{"compound": "LuCo3", "space_group": "C2/m, No. 12", "system": "nickel at the cobalt position (site 2 of 3), 1 in 27", "method": "DFT (r2SCAN)", "remark": "doubtful: this method may have relaxed the cell to another structure than the given one", "substitution energy E_sub [eV]": -0.15}
{"compound": "Pt3AgGa2(110)", "space_group": "P4/mmm, No. 123", "system": "6.1 Å film", "method": "DFT (r2SCAN)", "surface energy σ [J/m2]": 1.21}
{"compound": "Hf5Te4(101)", "space_group": "I4/m, No. 87", "system": "7.0 Å film", "method": "DFT (r2SCAN)", "workfunction [eV]": 3.84}
{"compound": "α-cristobalite GeO2", "space_group": "P41212", "system": "Ag substituting for Ge, 1 in 8", "method": "hybrid DFT (HSE06)", "remark": "doubtful: it includes the strain energy of another functional's geometry", "substitution energy E_sub [eV]": 9.04}
{"compound": "Ag3CuIn(100)", "space_group": "Pnma, No. 62", "system": "3.5 Å film", "method": "DFT (LDA)", "workfunction [eV]": 4.58}
{"compound": "ordered BaS0.2Se0.8", "space_group": "Immm, No. 71", "method": "DFT-PBEsol", "remark": "doubtful", "CBM effective mass [m0]": 0.41}
{"compound": "TaW2Al", "space_group": "Immm, No. 71", "method": "DFT-PBEsol", "calculated band gap [eV]": 0.00}
{"compound": "Sc2Rh4ZnSn", "space_group": "R-3m", "system": "(10-10) surface, 5.1 Å film", "method": "PET-OMat-S (machine-learned potential)", "surface energy σ [J/m2]": 1.60}
{"compound": "chalcopyrite CdSnAs2", "space_group": "I-42d", "system": "Mo substituting for Sn, 1 in 8", "method": "DFT (r2SCAN)", "net magnetic moment of the simulation cell (spin only) [μ_B]": 2, "maximum local spin moment [μ_B]": 1.387}
{"compound": "ScAlN2", "space_group": "P3m1", "system": "Ge substituting for Al (site 1 of 2), 1 in 8", "method": "B3PW91", "calculated widest DOS gap near the Fermi level EF [eV]": 3.961, "calculated gap between the highest occupied and lowest unoccupied levels [eV]": 0.000}
{"compound": "Mg6Ga2N", "space_group": "Fm-3m", "system": "(111) surface, 5.0 Å film", "method": "DFT-PBEsol", "remark": "doubtful", "density of states N(E) averaged over approximately EF ± 0.2 eV [states/eV per atom]": 0.469}
{"compound": "TiRuRhZn", "system": "(110)-oriented film, about 9 Å thick, with Ir for the outermost Rh", "method": "DFT (r2SCAN)", "density of states N(E) averaged over approximately EF ± 0.2 eV [states/eV per atom]": 0.635}